Computed values

| Compound | Space group | System | Functional | Remark | Result |
|---|---|---|---|---|---|
| Ba6In2O | P21/c, No. 14 | neutral barium vacancy (V_{Ba}) (site 2 of 3), 36-atom supercell | DFT-HSE06 | - | average DOS within approximately ±0.4 eV of the Fermi level 0.848 states/eV per atom |
| FeMnNiPd | Cm, No. 8 | neutral nickel-on-palladium antisite defect (Ni_{Pd}), 32-atom supercell | DFT-r2SCAN | doubtful | average DOS within approximately ±0.4 eV of the Fermi level 0.943 states/eV per atom; spin polarisation in the vicinity of the Fermi level -2.35 %; total spin magnetic moment of the cell 0.716 μB; maximum local spin moment 3.842 μB |
| AlLa2Pt4Zn3 | P-4m2, No. 115 | neutral zinc vacancy (V_{Zn}) (5-fold site), 30-atom supercell | DFT-PBEsol | - | average DOS within approximately ±0.4 eV of the Fermi level 0.530 states/eV per atom |
| CN2Zr4 | Imma, No. 74 | - | MS1 | - | average DOS within approximately ±0.4 eV of the Fermi level 0.315 states/eV per atom |
| GaMg2 | P-62m, No. 189 | magnesium-site lead (Pb_{Mg}) (13-fold site), on 1 of 18 sublattice sites | DFT-PBEsol | doubtful | average DOS within approximately ±0.4 eV of the Fermi level 0.349 states/eV per atom |
| BaCu5P2Pd | P4/mmm, No. 123 | neutral phosphorus vacancy (V_{P}), 36-atom supercell | DFT-HSE06 | - | average DOS within approximately ±0.4 eV of the Fermi level 0.200 states/eV per atom |
| Al10Cu2Pt3 | C2/m, No. 12 | neutral aluminum vacancy (V_{Al}) (site 2 of 5), 45-atom supercell | DFT-r2SCAN | doubtful: the k-mesh, or the interpolation on it, may be too coarse | average DOS within approximately ±0.4 eV of the Fermi level 0.354 states/eV per atom |
| L12 FePt3 | Pm-3m, No. 221 | platinum-site scandium (Sc_{Pt}), 4.17% Sc-doped | DFT-PBEsol | not the ground state | average DOS within approximately ±0.4 eV of the Fermi level 1.021 states/eV per atom; spin polarisation in the vicinity of the Fermi level -43.12 %; total spin magnetic moment of the cell 32.31 μB; maximum local spin moment 3.227 μB |
| InNi6Sn | P-6m2, No. 187 | - | DFT-r2SCAN | - | average DOS within approximately ±0.4 eV of the Fermi level 1.059 states/eV per atom |
| dihafnium silicide | I4/mcm, No. 140 | - | rMS-RPBEl | - | average DOS within approximately ±0.4 eV of the Fermi level 0.451 states/eV per atom |
| AuCu2Pd6Sn3 | Pmmm, No. 47 | copper-site gallium (Ga_{Cu}), 25% Ga-doped | MS0 | - | average DOS within approximately ±0.4 eV of the Fermi level 0.414 states/eV per atom |
| V2MnCo9 | P4/mmm | Fe substituting for Co (site 1 of 4), 11.1% Fe | rMGGAC | doubtful | average DOS within approximately ±0.4 eV of the Fermi level 0.806 states/eV per atom; spin polarisation in the vicinity of the Fermi level -63.74 %; total spin magnetic moment of the cell 14.04 μB; maximum local spin moment 3.501 μB |
| CeS4Sn | P4/mmm, No. 123 | - | DFT (LDA) | - | average DOS within approximately ±0.4 eV of the Fermi level 0.841 states/eV per atom |
| Ba5LaO6 | C2/m, No. 12 | neutral interstitial helium (He_{i}), 36-atom supercell | DFT-PBEsol | - | average DOS within approximately ±0.4 eV of the Fermi level 0.189 states/eV per atom |
| CCu2LaOs2 | P4/mmm, No. 123 | - | DFT-HSE06 | - | average DOS within approximately ±0.4 eV of the Fermi level 0.512 states/eV per atom |
| Mo6NaSe8 | R-3, No. 148 | neutral selenium vacancy (V_{Se}) (next to 4 Mo), 30-atom supercell | r²SCAN+D3(BJ)-ATM | doubtful: the average over energy may be far from the value at the Fermi level itself, and can even change the other way | average DOS within approximately ±0.4 eV of the Fermi level 0.411 states/eV per atom |
| Y3Ir2Ga9 | C2/m | neutral Ir vacancy, 28-atom cell | DFT-PBEsol | - | average DOS within approximately ±0.4 eV of the Fermi level 0.273 states/eV per atom |
| BiCu3Te4 | Fmm2, No. 42 | - | DFT-HSE06 | - | average DOS within approximately ±0.4 eV of the Fermi level 0.349 states/eV per atom |
| B4CoFe4Ni3 | Amm2, No. 38 | neutral interstitial hydrogen (H_{i}), 36-atom supercell | DFT-PBEsol | - | average DOS within approximately ±0.4 eV of the Fermi level 0.871 states/eV per atom; spin polarisation in the vicinity of the Fermi level -23.92 %; total spin magnetic moment of the cell 22.87 μB; maximum local spin moment 1.697 μB |
| TiTaMoRh | F-43m | - | DFT-PBEsol | - | average DOS within approximately ±0.4 eV of the Fermi level 0.548 states/eV per atom |
| BaCu3S3 | R-3, No. 148 | - | DFT-HSE06 | - | average DOS within approximately ±0.4 eV of the Fermi level 0.492 states/eV per atom |
| La2MgN2 | I4/mmm, No. 139 | - | HISS | - | average DOS within approximately ±0.4 eV of the Fermi level 0.249 states/eV per atom |
| NiAs-type nickel polonide | - | nickel-site zinc (Zn_{Ni}), on 1 of 16 sublattice sites | DFT-PBEsol | - | average DOS within approximately ±0.4 eV of the Fermi level 0.619 states/eV per atom |
| ClNiO3Sr2 | P4/nmm, No. 129 | - | DFT-HSE06 | - | average DOS within approximately ±0.4 eV of the Fermi level 0.134 states/eV per atom; spin polarisation in the vicinity of the Fermi level 77.69 %; maximum local spin moment 1.089 μB |
| CaCoMnGe2 | I-4m2 | neutral Co vacancy, 25-atom cell | DFT-r2SCAN | doubtful: the run may have ended in a false, metastable or unconverged electronic or spin state | average DOS within approximately ±0.4 eV of the Fermi level 0.541 states/eV per atom; spin polarisation in the vicinity of the Fermi level -0.96 %; total spin magnetic moment of the cell 20.87 μB |
| AgCaPt4 | F-43m, No. 216 | silver-site cadmium (Cd_{Ag}), on 1 of 8 sublattice sites | mBEEF | doubtful | average DOS within approximately ±0.4 eV of the Fermi level 0.505 states/eV per atom |
| GeN2Sc3 | P63/mmc, No. 194 | - | rVV10 | - | average DOS within approximately ±0.4 eV of the Fermi level 0.233 states/eV per atom |
| Ti3Cu4Si2 | P-62m | neutral Ti vacancy, 27-atom cell | DFT-HSE06 | - | average DOS within approximately ±0.4 eV of the Fermi level 0.374 states/eV per atom |
| Au2Cu3 | R-3m | - | DFT-PBEsol | - | average DOS within approximately ±0.4 eV of the Fermi level 0.301 states/eV per atom |
| As4CaHfY2 | P2/m, No. 10 | calcium-site bismuth (Bi_{Ca}), on 1 of 4 sublattice sites | DFT-PBEsol | - | average DOS within approximately ±0.4 eV of the Fermi level 0.166 states/eV per atom |
| C7Ta3Ti2V2 | R-3m, No. 166 | - | DFT-r2SCAN | - | average DOS within approximately ±0.4 eV of the Fermi level 0.342 states/eV per atom |
| Sc2NbB6 | P6/mmm | neutral Sc vacancy, 27-atom cell | TPSS | - | average DOS within approximately ±0.4 eV of the Fermi level 0.206 states/eV per atom |